Simulation summary

Task: estimate the scalar-relativistic Hartree-Fock result for an isolated neutral Si–Ar atom pair (lowest electronic state found, relative to the separated-atom limit) (remark: not checked against measurements).
Answer: energy relative to the separated atoms at R = 0.45 Å 870.4 eV, energy relative to the separated atoms at R = 0.5 Å 646.3 eV, energy relative to the separated atoms at R = 0.6 Å 383.2 eV, energy relative to the separated atoms at R = 0.7 Å 247.0 eV, energy relative to the separated atoms at R = 0.8 Å 169.5 eV and energy relative to the separated atoms at R = 0.9 Å 119.4 eV

Q: What does rev-vdW-DF2//r2SCAN+rVV10 give for the reaction PH3(g) → PH2* + H* (dissociative adsorption) at the two atoms of one dimer (bare Si and bare Si) on clean Si(001)-(2×1) with a single subsurface P dopant atom just under the site (cell cross-section 2.36 nm² parallel to the surface) (remark: r2SCAN+rVV10 missed its lab check on barriers)?
A: The apparent activation energy (TS relative to the separated reactants) is -0.42 eV and the E_a,rev is 1.74 eV.

Task: estimate the GGA-PBEsol result for wurtzite AlN with B on 12.5% of the cation sites (stress-free, one quasi-random Al42B6N48 cell) (remark: not checked against measurements).
Answer: a-axis lattice constant 3.047 Å and unit-cell parameter c 4.885 Å

Task: estimate the HSE06 on r2SCAN geometries result for interstitially incorporated K in amorphous Si4O5N2 (q = +1, E_F = E_g/2 above the VBM, average of the lowest-energy sites of all cells) (remark: not checked against measurements; a learned potential made the glass).
Answer: dissolution energy with respect to a free K atom -2.87 eV

Task: estimate the HSE06 hybrid DFT result for a silver interstitial defect in 2H-WS2 (remark: a lower state may be missing; a further charge may be stable; this method missed its lab check).
Answer: highest stable charge q 1 e and minimum stable charge q_min 0.00 e

Q: What does rev-vdW-DF2//r2SCAN+rVV10 give for the etch step (*Ge)3GeCl + HF(g) → (*Ge)2GeClF + *GeH (HF breaking the Ge-Ge back bond) on Ge(111), with one Cl on each top Ge atom (1.25 nm² cell) (remark: not checked against measurements)?
A: The adsorption energy E_ads before reaction (negative = exothermic) is -0.13 eV and the energy of reaction (infinitely separated reactants to product) is 0.94 eV.

Q: What does ωB97M-V//ωB97X-D3(BJ) give for gaseous SeOBr (name: bromooxoselenium)?
A: The proportion of Se 4p character in the vertically ionised molecular orbital is 54 %, the proportion of O 2p character in the vertically ionised molecular orbital is 33 %, the proportion of Br 4p character in the vertically ionised molecular orbital is 12 % and the r_rms (ionized orbital, vertical ionization) is 1.7 Å.

Task: estimate the PBEsol ΔSCF on r2SCAN+rVV10 geometries result for a surface Al atom (bonded to 3 Al, and to 2 F of the adsorbate; 1.3 Å above the adsorbate-free surface's top heavy atom) beside the adsorbed product of the step MoF6 → MoF5* + F* on clean Al(111) (surface concentration Γ = 0.91 nm⁻²) (remark: its lab check passed, but had no case like this; the product may have lower forms).
Answer: Al 2p3/2 core-level binding energy relative to E_F (calibrated against one experimental peak) 73.85 eV and aluminum 2p3/2 core-electron binding energy shift (ΔCEBE) from the same level in the substrate 1.20 eV

Q: What does r2SCAN with semicore states give for an O atom (bonded to 2 In and 1 Ga at 1.90 to 2.14 Å) in amorphous In-Ga oxide (In:Ga = 1:1) (defect-free, quenched sample 2) (remark: such values missed their lab check; a learned potential made the glass)?
A: The electric quadrupole coupling constant C_Q of the O-17 nucleus is 6.07 MHz.

Task: estimate the r2SCAN meta-GGA result for an In atom (bonded to 5 O; 3.34 Å from the defect) at an O vacancy (charge +2; the missing O was bonded to 3 In and 1 Zn; nearest metals Zn at 2.1 Å, In at 2.5 Å, In at 2.8 Å, In at 2.9 Å and Zn at 3.2 Å) in amorphous InGaZnO_x (In/Ga/Zn molar ratio 5/1/3) (remark: not checked against measurements; a learned potential made the glass; includes a lasting rearrangement of the glass; without the cell's charged background, about 0.2 eV higher per unit of positive charge; with the core hole its sign may differ).
Answer: initial-state In 1s core-level binding energy shift relative to the In average in the defect-free film 0.06 eV and initial-state contribution to the In 1s binding energy shift, referenced to the same atom with no defect present -0.13 eV

Q: What does r2SCAN meta-GGA give for Hf/C co-substituted wurtzite Al0.75Sc0.25N (8.33% of cation sites Hf, 8.33% of anion sites C) (zero stress, one Al32Sc12Hf4C4N44 SQS supercell, coherent switching path through the planar layered-hexagonal structure) (remark: the same calculation in r2SCAN+rVV10 missed its lab check; real films switch at far lower fields)?
A: The intrinsic coercive field for forward switching, from the steepest slope of the energy path is 14.8 MV/cm and the intrinsic coercive field for backward switching, from the steepest slope of the energy path is 12.4 MV/cm.

Task: estimate the RPBE//r2SCAN+rVV10 result for the reaction O-H* + AlMe2Cl → O-AlMeCl* + CH4 (first ligand exchange) on monoclinic HfO2(001) with a bridging hydroxyl coverage of 7.6 OH/nm² (cell cross-section 1.06 nm² parallel to the surface) (remark: r2SCAN+rVV10 missed its lab check on barriers).
Answer: E_a from the adsorbed state 0.46 eV, apparent activation energy (TS relative to the separated reactants) -0.27 eV and reverse barrier from the adsorbed products 2.22 eV

Task: estimate the LDA on r2SCAN+rVV10 geometries result for a free-standing (001) film of 6 cation layers cut from tetragonal (P42/nmc) ZrO2 (indexed on a 3.6 × 3.6 × 5.2 Å cell, with 2 × (O replaced by 2 F) on each face per 26 Å² cell) (remark: not checked against measurements; it may have no barrier to the lower form; only metastable).
Answer: surface energy per unit area (mean of both faces, relative to the crystal and free HF and H2O at 0 K) -1.02 J/m², E_form referenced to monoclinic P21/c bulk and free molecular HF and H2O at 0 K -219.5 meV per cation, ΔE_rxn per O exchanged for 2 F (clean-slab reference, HF consumed, H2O formed, negative if favored) -2.165 eV and abs. face-to-face vacuum-level offset 0.03 eV

Task: estimate the HSE06 on r2SCAN geometries result for an In atom (bonded to 6 O; 3.83 Å from the defect) at an O vacancy (charge +2; the missing O was bonded to 1 In, 1 Ga and 2 Zn; nearest metals In at 2.3 Å, Zn at 2.4 Å, Zn at 2.5 Å, Ga at 2.8 Å and Zn at 3.4 Å) in low-density amorphous structure of InGaZnO4 at 5.24 grams per cubic centimetre (remark: such values missed their lab check, which had only other elements; a learned potential made the glass).
Answer: ¹¹⁵In NQCC (C_Q) -302 MHz

Task: estimate the PBEsol with a finer k-mesh on r2SCAN+rVV10 geometries result for a zero-bias MIM junction of FE HfO2(001) (Pca2_1) with Ti(0001) on both sides (8 cation layers thick, hcp Ti strained to match the film, abrupt interfaces, single domain, polarization relative to cubic fluorite) (remark: the same calculation in HSE06 missed its lab check).
Answer: conduction-band offset from the electrode Fermi level (P away from the interface) 0.97 eV, electron injection barrier at the electrode to which the polarization points 0.71 eV, p-type Schottky barrier with polarisation pointing away from the interface 3.40 eV and hole barrier height for polarization directed toward the interface 3.66 eV

Q: What does rev-vdW-DF2 give for the reaction TiSi2(s) + SiH3N(CH3)2(g) → 2 SiC(s) + TiN(s) + Si(s) + 9/2 H2(g) (remark: not checked against measurements)?
A: The reaction energy from total electronic energies is -2.28 eV, the free energy of reaction, ΔG_r, at 200 °C and a partial pressure of 1 bar for each gas is -4.56 eV, the free energy of reaction, ΔG_r, at 300 °C and a partial pressure of 1 bar for each gas is -4.89 eV and the free energy of reaction, ΔG_r, at 400 °C and a partial pressure of 1 bar for each gas is -5.23 eV.

Task: estimate the CCSD(T)//ωB97X-D3(BJ) result for the gas-phase dissociative ionization e⁻ + YH → Y⁺ + H + 2 e⁻ (remark: not checked against measurements; a ground state's spin is unsure).
Answer: 0 K thermochemical threshold energy 8.96 eV

Task: estimate the rev-vdW-DF2 result for the reaction Ru(dmpd)2* → Ru(CH3C(CH)CHC(CH2)CH3)(dmpd)* + H* on Ru(0001) precovered with 3.8 NH per nm² (1.59 nm² cell, dmpd: 2,4-dimethylpentadienyl) (remark: this method missed its lab check on clean surfaces' barriers; the barrier may be too low, as DFT didn't follow the whole path).
Answer: energy barrier for the surface reaction from the adsorbed initial state 0.27 eV

Task: estimate the GGA-PBEsol result for the La adatom on Si-terminated ThSi2-type LaSi2(112) (ideal cut, lowest-energy termination) (remark: not checked against measurements; this ideal face wouldn't be stable in equilibrium).
Answer: ΔE_f^eff vs. stoichiometric bulk at 300 °C 3.14 eV

Q: What does B2GP-PLYP-D3(BJ)//ωB97X-D3(BJ) give for the gas-phase ion-pair process e⁻ + Ga(OAc)3 → Ga(OAc)2⁺ + OAc⁻ + e⁻ (remark: not checked against measurements)?
A: The 0 K thermochemical threshold energy is 7.88 eV.

Task: estimate the HSE06 on r2SCAN+rVV10 geometries result for layered hexagonal (held flat) GaN with La on 33.3% of the cation sites (clamped to the wurtzite phase's (0001) plane at +2% biaxial strain, one quasi-random Ga32La16N48 cell) (remark: this method missed its lab check).
Answer: calculated band gap (counting any defect levels) 2.08 eV

Q: What does PBE0-D3(BJ)//ωB97X-D3(BJ) give for H atom loss from gaseous CH2SH to form HSCH (parent molecule: sulfanylmethyl radical) (remark: not checked against measurements)?
A: The ΔE_diss(0 K) is 3.86 eV.

Task: estimate the r2SCAN meta-GGA result for a substitutional titanium impurity at the tin site in cassiterite (SnO2) (charge 0, atom: O with 1 Ti at 2.00 Å and 2 Sn at 2.08 Å, 2.0 Å from the defect).
Answer: net Bader charge on O in the ground state -1.25 e and Bader charge difference Δq of O (defective minus pristine crystal) 0.04 e

Q: What does HSE06 hybrid DFT give for θ-Al2Cu (remark: not checked against measurements)?
A: The ρλ along the a axis at constant λ is 8.29 ×10⁻¹⁶ Ω m², the ρλ along the c axis at constant λ is 6.74 ×10⁻¹⁶ Ω m² and the directionally averaged resistivity–mean free path product, constant-λ approximation is 7.70 ×10⁻¹⁶ Ω m².

Q: What does r2SCAN + Boltzmann transport with a constant mean free path give for orthorhombic AlLu2Si2 in Immm, no. 71 (r2SCAN-optimized geometry with lattice parameters a < b < c) (remark: not checked against measurements)?
A: The transverse orbital magnetoresistance ratio averaged over three axes for field times mean free path of 100 T nm is 1.4 %, the transverse orbital magnetoresistance ratio averaged over three axes for field times mean free path of 1000 T nm is 37 %, the relative resistivity change from orbital motion in a longitudinal magnetic field, averaged over three axes at Bℓ = 100 T nm is 0.59 % and the relative resistivity change from orbital motion in a longitudinal magnetic field, averaged over three axes at Bℓ = 1000 T nm is 13 %.

Q: What does r2SCAN+rVV10 give for wurtzite Al0.67Sc0.33N doped with 8.33% Ga on the cation sites ((0001) film, +3% biaxial strain, one Al28Sc16Ga4N48 SQS, lowest-barrier unconstrained switching path found, 48 f.u.)?
A: The volume per cation site at the transition state is 23.26 Å^3, the (c/a)_TS is 1.411 and the calculated band gap (at the transition state) is 2.55 eV.

Q: What does GGA-PBEsol give for the Cu impurity on the (111) surface of cubic Pt in Fm-3m, no. 225 (unreconstructed stepped (332) surface with 12.8 Å wide terraces separated by close-packed, {111}-microfaceted B steps, one Cu every 8.3 Å along the step direction) (remark: not checked against measurements)?
A: The step-edge binding energy E_b (most favourable terrace site to most favourable step site, positive for attraction to the step) is 0.22 eV, the change in step energy per unit length on moving Cu from the terrace to the step is -27 meV/Å, the base-10 logarithm of the occupation of the most favourable step site relative to the most favourable terrace site (dilute Boltzmann approximation, 25 °C) is 3.7, the base-10 logarithm of the occupation of the most favourable step site relative to the most favourable terrace site (dilute Boltzmann approximation, 200 °C) is 2.4 and the base-10 logarithm of the occupation of the most favourable step site relative to the most favourable terrace site (dilute Boltzmann approximation, 400 °C) is 1.7.

Task: estimate the r2SCAN+rVV10 result for the etch step (*O)Si(CH3)3 + HF(g) → *OH + SiF(CH3)3(g) (HF breaking the last Si-O back bond) on OH-terminated SiO2(101) (α-cristobalite, single silanols, 4.9 OH nm⁻²) (computational cell spanning 1.63 nm² in the surface plane).
Answer: Si-F distance at the transition state (a bond that the reaction forms) 2.00 Å, O-H distance at the transition state (a bond that the reaction forms) 1.01 Å, scissile F–H bond length in the transition structure 1.56 Å, scissile Si–O bond length in the transition structure 1.93 Å and TS imag. freq. (lower limit) 203 1/cm

Q: What does RPBE on rescaled r2SCAN geometries give for a free-standing 1.21 nm diameter [2-1-10] nanowire of WC in P-6m2 (32 atoms per repeat, as W16C16) (remark: not checked against measurements)?
A: The E − E_bulk per atom at 0 K is 0.817 eV atom⁻¹ and the surface excess energy based on nominal area at 0 K is 3.73 J/m².

Task: estimate the HISS result for Be on Si's site in 4H-SiC in P63mc (on the hexagonal site of Si, net spin 2 μB at charge 0 and 1 μB at charge -1) (remark: the spin is unsure; from an extrapolated curve; such values missed their lab check).
Answer: E(q = 0, R_eq of q = -1) − E(q = 0, R_eq of q = 0) 0.53 eV and Huang–Rhys factor S for relaxation in charge state 0 from the geometry of charge state -1 9.3

Task: estimate the r2SCAN+rVV10 result for ZB GaN:Mg,O (2.08% of cations replaced by Mg, 2.08% of anions by O) (zero stress, one Ga47MgN47O special quasirandom structure (SQS)) (remark: the same calculation in HSE06 missed its lab check).
Answer: calculated band gap (counting any defect levels) 2.13 eV

Q: What does HSE06 on r2SCAN geometries give for an In atom (neighbours O at 2.08, 2.11, 2.16, 2.21, 2.23 and 2.51 Å; nearest metal Zn at 3.00 Å; 3.27 Å from the defect) at interstitial H (charge 0; as H on metal; nearest metals Zn at 1.8 Å, Zn at 1.8 Å, In at 2.9 Å, In at 3.0 Å and Zn at 3.2 Å) in amorphous In-Zn oxide (In:Zn = 1:1) (remark: a learned potential made the glass; the structure isn't a minimum in HSE06; this method's Ga and In couplings were 30 to 70% too small in two measured radicals; the isotropic part lacks core polarization; this form is never the stable one in HSE06)?
A: The ¹¹⁵In hyperfine tensor average (A_xx + A_yy + A_zz)/3 is -39.7 MHz, the principal hyperfine parameter A_ii of ¹¹⁵In (smallest in magnitude) is -39.0 MHz, the principal hyperfine parameter A_ii of ¹¹⁵In (second largest in magnitude) is -39.6 MHz and the ¹¹⁵In HFCC (largest-magnitude principal component) is -40.5 MHz.